- ZrPtS2Se2 (P2/m): PBE+D3(BJ) hole mass (harmonic mean over directions) 0.483 m_e
- Ga3InSe4 (P3m1, No. 156): PBE+D3(BJ) lattice constant a 3.832 Å, lattice constant c 16.07 Å, density 5.198 g/cm³, mean distance to the nearest neighbour 2.513 Å, shortest distance from Ga to its first shell of neighbours 2.446 Å, longest distance from Ga to its first shell of neighbours 2.619 Å
- GeW (P2_13, No. 198): PET-MAD-S 1.6 (machine-learned potential) volume 15.3 Å³/atom
- BeF4Pb (Pnma, No. 62), at p = 2 GPa: DFT (LDA) (remark: doubtful) hole mass (harmonic mean over directions) 4.632 m_e
- SrNbO3 (I4/mcm): DFT-PBEsol density 5.882 g/cm³, mean distance to the nearest neighbour 2.146 Å, lattice constant a 5.653 Å, lattice constant c 8.074 Å, shortest distance from Nb to another atom 2.016 Å
- ZnSiN2 (zinc silicon nitride) (R3m, No. 160), biaxial ε_∥ = +1.5%, (10-10) plane: hybrid DFT (HSE06) theoretical smallest direct gap 1.810 eV
- BeTa2 (I4/mcm, No. 140): SevenNet-0 (machine-learned potential) formation energy -0.19 eV/atom
- CaSr (R-3m, No. 166): DFT-PBEsol density of states within about 0.2 eV of the Fermi level 1.277 states/eV per atom, mean Fermi velocity 2.795 10⁵ m/s, shear modulus (Hill average) 6.31 GPa, Young's modulus (Hill average) 16.51 GPa, energy relative to the Pmma structure 8.02 meV/atom, Poisson's ratio (Hill average) 0.308